First-principles data

crystal	space group	case	functional	result
indium gallium telluride (InGaTe$_3$)	Cmc2$_1$	-	SevenNet-l3i5+D3(BJ) (machine-learned potential)	formation energy -0.25 eV per atom
AsNbO$_4$	P-1	Ni$_\text{As}$, substituted fraction x = 1/6	rVV10	ΔE$_{sub}$ 2.71 eV
silver chromium tantalum sulfide (Ag$_2$Cr$_3$TaS$_8$)	R-3m	neutral v$_\text{S}$ (next to 1 Ag and 3 Cr), 28-atom cell, chemical potentials of the pure elements	PET-OMat-S (machine-learned potential)	E$_{form}$ 2.03 eV
Ti2TaGe6	C222	Ga substituting for Ge (next to 5 Ge, 1 Ta and 4 Ti), 1 in 24	r2SCAN meta-GGA	electronic density of states near the Fermi level (within about 0.4 eV) 0.351 states/eV per atom
vanadium platinum silicide (V$_2$PtSi$_2$)	P4/mbm	(100) facet, 12.4 Å slab	SevenNet-l3i5 (machine-learned potential)	surface formation energy 1.32 J/m2
InAl$_3$P$_3$Sb(11-20)	R3m	6.1 Å slab	r2SCAN meta-GGA	electron affinity 4.87 eV
Ag$_2$Co$_6$CuIrAl$_6$	I4mm	-	PBEsol+DMFT	maximum long-time d-shell magnetic moment in the paramagnetic phase 1.302 μ_B; instantaneous d-shell moment (maximum over sites) 1.753 μ_B; effective mass enhancement 3.248
CaPt$_2$In intermetallic	P6$_3$/mmc	-	r2SCAN+SOC	electronic density of states near the Fermi level (within about 0.2 eV) 0.408 states/eV per atom
wurtzite-derived BeSiN$_2$	-	B$_\text{Si}$, substituted fraction x = 1/16	HSE06 hybrid DFT	theoretical largest E$_g$ near the Fermi energy 6.334 eV; theoretical E$_{gap}$ (HOMO-LUMO) 0.000 eV
NbFe$_2$ intermetallic	Fd-3m	-	TPSS	electronic density of states near the Fermi level (within about 0.4 eV) 1.277 states/eV per atom; spin polarisation of the electronic states near the Fermi level -3.49 %; largest atomic spin magnetic moment 1.628 μ_B
tin molybdenum telluride (SnMoTe$_4$)	P-6m2	neutral v$_\text{Sn}$, supercell of 24 atoms	rVV10	electronic density of states near the Fermi level (within about 0.4 eV) 0.526 states/eV per atom
HgZn$_5$S$_4$Se$_2$	P1	neutral Hg$_\text{S}$ (site 1 of 4), supercell of 24 atoms	HSE06 hybrid DFT	theoretical largest E$_g$ near the Fermi energy 0.875 eV; theoretical E$_{gap}$ (HOMO-LUMO) 0.216 eV
manganese tin germanide (Mn$_3$SnGe$_2$)	P6/mmm	Cd$_\text{Sn}$, substituted fraction x = 1/6	PET-OMat-S (machine-learned potential)	ΔE$_{sub}$ 0.89 eV
AgBiSTe	P4/nmm	-	r2SCAN meta-GGA	electronic density of states near the Fermi level (within about 0.4 eV) 0.222 states/eV per atom
Ca$_2$AgO$_6$At	R3	neutral v$_\text{Ag}$, 40-atom cell, chemical potentials of the pure elements	r2SCAN meta-GGA	E$_{form}$ 1.60 eV
InClBr$_2$	C2	sheet, 2L	HSE06+D3	ionisation energy 8.30 eV